{"formula": "chlorine-covered silicon (111) surface", "case": "reaction H2(g) + Cl* → H* + HCl(g) (exchange with a surface group; the two bonds swap partners) at a surface Si atom, 1.15 nm² cell", "xc": "HSE06-D3(BJ)//r2SCAN+rVV10 with a ωB97M-V cluster correction", "remark": "not checked against measurements", "E_ads of the unreacted molecule (negative = bound) [eV]": -0.04, "ΔE_rxn from the separated reactants to the separated products [eV]": 0.73, "energy of the adsorbed products relative to the separated reactants, before desorption [eV]": 0.55, "product desorption energy [eV]": 0.17}
{"formula": "α-cristobalite SiO₂(101) with 4.9 single Si-OH groups per nm²", "case": "etch step (*CH2)(*O)2SiF + CH3F(g) → (*O)2SiF2 + *CH2(CH3) (CH3F breaking the Si-C back bond; CH2 in place of one of the site's O neighbours), 1.63 nm² cell", "xc": "HSE06-D3(BJ)//r2SCAN+rVV10", "remark": "not checked against measurements", "adsorption energy E_ads prior to reaction, with negative values for exothermic adsorption [eV]": -0.33}